Simulation summary

Calculations on fluorine incorporated in place of oxygen in the amorphous Ga₂O₃ network (at an O site originally bonded to Ga at 1.90 Å, Ga at 1.90 Å, Ga at 1.98 Å) with HSE06 (relaxed in HSE06) (remark: a learned potential made the glass; not checked against measurements; one site in one model) yield a Fermi level, counted upwards from the conduction band minimum, at which the ion takes two electrons and parts into a neutral O vacancy and a distant ion (charge +1) of 0.07 eV. With HISS, we obtain for fluorine substituting for oxygen in amorphous gallium zinc oxide with Ga:Zn = 1:5 (at an O site originally bonded to Zn at 1.89 Å, Zn at 1.94 Å, Zn at 1.96 Å, Zn at 2.19 Å) (remark: a learned potential made the glass; not checked against measurements; one site in one model) a Fermi level, counted upwards from the conduction band minimum, at which the ion takes two electrons and parts into a neutral O vacancy and a distant ion (charge +1) of -0.29 eV. Calculations on fluorine incorporated in place of oxygen in the amorphous In₂O₃ network (at an O site originally bonded to In at 2.09 Å, In at 2.10 Å, In at 2.17 Å) with DD-PBE0 (remark: a learned potential made the glass; not checked against measurements; one site in one model) yield a Fermi level, counted upwards from the conduction band minimum, at which the ion takes two electrons and parts into a neutral O vacancy and a distant ion (charge +1) of 1.01 eV. Calculations on F on O's site in amorphous InGaZnO4 of low density (5.53 g/cm³) (at an O site originally bonded to Ga at 1.86 Å, Zn at 1.96 Å, In at 2.11 Å) with HSE06 (remark: a learned potential made the glass; not checked against measurements; one site in one model) yield a Fermi level, counted upwards from the conduction band minimum, at which the ion takes two electrons and parts into a neutral O vacancy and a distant ion (charge +1) of 0.38 eV. With HSE06 (relaxed in HSE06), we obtain for fluorine substituting for oxygen in amorphous indium zinc oxide with In:Zn = 1:2 (at an O site originally bonded to Zn at 1.92 Å, Zn at 1.99 Å, Zn at 2.06 Å, In at 2.28 Å) (remark: a learned potential made the glass; not checked against measurements; one site in one model; includes a lasting rearrangement of the glass) a Fermi level, counted upwards from the conduction band minimum, at which the ion takes two electrons and parts into a neutral O vacancy and a distant ion (charge +1) of 0.87 eV. Calculations on F on O's site in amorphous In-Ga-Zn oxide (In:Ga:Zn = 1:4:1) (at an O site originally bonded to Zn at 1.96 Å, Zn at 1.98 Å, Ga at 2.02 Å, In at 2.17 Å) with DD-PBE0 (remark: a learned potential made the glass; not checked against measurements; one site in one model) yield a Fermi level, counted upwards from the conduction band minimum, at which the ion takes two electrons and parts into a neutral O vacancy and a distant ion (charge +1) of -0.17 eV. With HISS, we obtain for fluorine substituting for oxygen in amorphous gallium zinc oxide with Ga:Zn = 5:1 (mean over sites) (remark: a learned potential made the glass; not checked against measurements) a Fermi level, counted upwards from the conduction band minimum, at which the ion takes two electrons and parts into a neutral O vacancy and a distant ion (charge +1) of -0.40 eV. With r2SCAN, we obtain for Cl on O's site in amorphous In-Ga oxide (In:Ga = 1:5) (at an O site originally bonded to Ga at 1.83 Å, Ga at 1.95 Å, Ga at 1.95 Å) (remark: a learned potential made the glass; not checked against measurements; one site in one model; includes a lasting rearrangement of the glass) a Fermi level, counted upwards from the conduction band minimum, at which the ion takes two electrons and parts into a neutral O vacancy and a distant ion (charge +1) of 1.24 eV.